Formula & Space group & System & Method & Remark & Isotropic hyperfine coupling constant a$_{iso}$ for ¹¹⁵In [MHz] & ¹¹⁵In anisotropic HF coupling A$_{aniso}$ (A∥ = A$_{iso}$ + 2A_aniso) [MHz] \\
\hline
bixbyite In$_{2}$O$_{3}$ & - & Mg on the In site (Mg$_{In}$), charge +1, spin 1, on the In site with 6 O at a mean 2.19 Å, about C1 symmetry, nucleus: In with 6 O at 2.12 to 2.32 Å, 4.28 Å from the atom with the most spin & DFT-HSE06 & a lower, rearranged state exists; the isotropic part lacks core polarization & -62.1 & 1.63 \\
ZnGaInO$_{4}$ & P2/m & Co on the Ga site (Co$_{Ga}$), Ga and Zn ordered in rows, charge +1, spin 3/2, about Cs symmetry, nucleus: In with 6 O at 2.15 to 2.31 Å, 3.68 Å from the atom with the most spin & DD-PBE0 on HSE06 geometries & the ground state is unsure; the isotropic part lacks core polarization & 5.71 & 0.24 \\